DFT results

Within r2SCAN+rVV10, a neutral missing arsenic atom in As2Te2S (R-3m) (arsenic-rich environment) is found to have a unrelaxed formation energy of 2.07 eV. Within r2SCAN+rVV10, a neutral missing strontium atom in SrP (P-62m) (strontium-rich environment, lattice site 3f at (x, y, z) = (0.3, 0, 0)) is found to have a unrelaxed formation energy of 4.72 eV. Within r2SCAN, a neutral missing scandium atom in Sc2ZrN3 (P-3m1) (scandium-rich environment) is found to have a unrelaxed formation energy of 6.59 eV and a change of net moment of 0.0 μB. Within r2SCAN, a neutral missing hydrogen atom in orthorhombic perovskite sodium magnesium hydride (H-rich growth conditions, 4c site at fractional coordinates (-0.02, 0.25, 0.08)) is found to have a unrelaxed formation energy of 1.40 eV and a change of net moment of 1 μB.